Computed values

At the r²SCAN+rVV10 level, the 180° domain wall on (21-30) in wurtzite ZnO (an IDB* with a kink every 2½ cells, whose step moves those kinks, at +4% biaxial strain across the polar axis) shows a mean Zn bond length inside a domain of 1.996 angstrom, a mean Zn bond length at the domain wall of 1.999 angstrom and an avg. Zn bond length, DW migration TS of 2.006 angstrom.